Computed values

Ac3AlS6 in Cmc21 by r2SCAN+rVV10 => cell volume per atom 28.2 Å³/atom